Calculations on a (010)-oriented surface of ZrNbNiP (zirconium niobium nickel phosphide) (P2$_1$/m) (5.3 Å thick film) with PBEsol yield an electron work function of 3.77 eV.
With r2SCAN, we obtain for the (110) surface of Y2PdGa (P4/mmm) (12.4 Å film) an electron work function of 3.45 eV.
With PBEsol, we obtain for a (100)-oriented surface of Ti$_3$GaC (titanium gallium carbide) (P4/mbm) (8.7 Å thick film) an electron work function of 2.63 eV.
Calculations on a (001)-oriented surface of intermetallic Pd$_6$AuIn$_5$ (Immm) (13.6 Å thick film) with PBEsol yield an electron work function of 4.58 eV.
With HSE06, we obtain for a (0001) thin film of intermetallic Pt$_2$AuSn$_4$ (thickness: approx. 9 Å, indexing: ordered cell, substitution: Al for outermost Sn) an electron work function of 4.54 eV.
Calculations on a (100)-oriented surface of TaFeSi (tantalum iron silicide) (Pnma) (6.1 Å thick film) with HSE06 yield an electron work function of 4.83 eV.
With PBEsol, we obtain for a (11$\bar{2}$0)-oriented surface of intermetallic Ni$_2$CuAl$_2$ (R3m) (9.3 Å thick film) an electron work function of 4.44 eV.
Calculations on a (010) thin film of FeCoSi (iron cobalt silicide) (~7 Å thick, outermost Co replaced by Zr) with HSE06 (remark: doubtful) yield an electron work function of 3.33 eV.
With r2SCAN, we obtain for a (11$\bar{2}$0)-oriented surface of intermetallic RhCo$_2$Ni (P3m1) (5.1 Å thick film) an electron work function of 4.44 eV.
Calculations on a (110)-oriented surface of WGeAs (C2/m) (12.1 Å thick film) with LDA yield an electron work function of 5.11 eV.
With r2SCAN+SOC, we obtain for a (110)-oriented surface of Nb$_5$Te$_4$ (niobium telluride) (I4/m) (21.8 Å thick film) an electron work function of 3.86 eV.
Calculations on the (010) surface of Ca3PdCu (P21/m) (6.3 Å film) with HSE06 yield an electron work function of 2.71 eV.
Calculations on a (10$\bar{1}$1) thin film of LaZn$_2$As$_2$ (lanthanum zinc arsenide) (thickness: approx. 10 Å, indexing: ordered cell, substitution: Ga for outermost Zn) with PBEsol yield an electron work function of 3.59 eV.
With BEEF-vdW, we obtain for a (001) thin film of LaIrGe$_2$ (lanthanum iridium germanide) (~9 Å thick, outermost Ir replaced by Ni) an electron work function of 4.01 eV.
Calculations on a (100)-oriented surface of intermetallic Pt$_4$Cu$_5$Al (P$\bar{1}$) (8.4 Å thick film) with HSEsol yield an electron work function of 4.87 eV.
Calculations on a (001)-oriented surface of intermetallic FeNi$_2$ (I4$_1$/amd) (10.5 Å thick film) with r2SCAN yield an electron work function of 4.73 eV.
Calculations on a (110) thin film of intermetallic Sc$_3$Pd$_2$Zn (thickness ≈ 9 Å) with PBEsol yield an electron work function of 3.64 eV.
With HISS, we obtain for a (010)-oriented surface of intermetallic Mg$_4$La$_2$PtAg (Amm2) (6.6 Å thick film) an electron work function of 3.18 eV.
With r2SCAN+SOC, we obtain for the (010) surface of Hf3Ti2TaN6 (C2/m) (14.0 Å film) an electron work function of 3.20 eV.
With SG4, we obtain for the (11-20) surface of PdPt2Sb2 (R-3m) (8.0 Å film) an electron work function of 4.60 eV.
With r2SCAN+SOC, we obtain for a (110)-oriented surface of Zr$_6$N$_5$ (zirconium nitride) (C2/m) (9.3 Å thick film) an electron work function of 3.35 eV.
With r2SCAN+SOC, we obtain for the (001) surface of ZrTaSi (I4/mmm) (7.3 Å film) (remark: doubtful: the k-mesh, or the interpolation on it, may be too coarse) an electron work function of 3.05 eV.
With r2SCAN, we obtain for the (100) surface of LaCoAl (Pbcm) (16.7 Å film) an electron work function of 2.22 eV.
With PBEsol, we obtain for a (110)-oriented surface of intermetallic Ti$_5$Ru$_4$Rh (P4/mmm) (6.5 Å thick film) an electron work function of 4.62 eV.